compound	space group	functional	remark	energy relative to the P3m1 structure [meV/atom]
AgSn	Pm3̄m, no. 221	GGA-PBE	doubtful: it includes the strain energy of another functional's geometry	0.64
zinc blende Si₀.₅Ge₀.₅	F4̄3m, no. 216	revPBE	doubtful: it includes the strain energy of another functional's geometry	-4.80